Computed values

At the r²SCAN level, a CuYP2S6 monolayer isostructural with monolayer CuInP2S6 (in a form with the mobile ion in the middle plane, moved towards the phosphorus, on the polar form's lattice) (remark: not checked against measurements) shows an energy relative to the polar phase of 179.75 meV per 10-atom cell.